Calculated properties

crystal & space group & system & observed & method & result \\
\hline
hexagonal LiBeAs & P6$_3$/mmc, #194 & - & - & PBE & orientationally averaged effective hole mass (harmonic average) 0.373 m₀; isotropic shear modulus μ (Hill approximation) 35.32 GPa; aggregate Young's modulus Y (VRH) 85.50 GPa; C11 183.3 GPa; C12 49.38 GPa \\
CdNi$_2$Br$_6$ & - & sheet, uniaxially strained in-plane by -1%, normal to a shortest lattice vector & - & PBEsol & lateral strain ε$_{lat}$ (in-plane) 0.273 % \\
cubic KWO$_3$ & Pm-3m, #221 & - & - & r2SCAN+D3(BJ) & atomic volume 12.0 Å^3/atom \\
cubic boron monoarsenide & F-43m, #216 & (001) in-plane biaxial strain of -0.5% & - & GFN1-xTB (tight binding) & strain energy per atom 0.676 meV atom⁻¹; average in-plane stress (σ$_{xx}$ + σ$_{yy}$)/2 (tensile > 0) -1.657 GPa \\
NbMo7N8 & P3m1 & -3% uniaxial strain along [0001], other dimensions held & - & LDA & electronic DOS in a window of about ±0.4 eV centered on the Fermi energy 0.420 states/eV per atom \\
orthorhombic Fe$_4$Co$_3$Ni & Cmmm, #65 & - & - & PBEsol & electronic DOS in a window of about ±0.2 eV centered on the Fermi energy 1.041 states/eV per atom; spin polarisation of the electronic states near the Fermi level -70.44 %; maximum spin magnetic moment on a single atom 2.760 Bohr magnetons \\
monoclinic copper divanadate (Cu$_2$V$_2$O$_7$) & C2/m, #12 & - & Cu2V2O7 (phase not stated): bulk modulus = 64 GPa & PET-OMat-S (machine-learned potential) & bulk modulus 32 GPa \\
WCoAs & P4/nmm & - & - & LDA & formation energy per atom 0.02 eV atom⁻¹ \\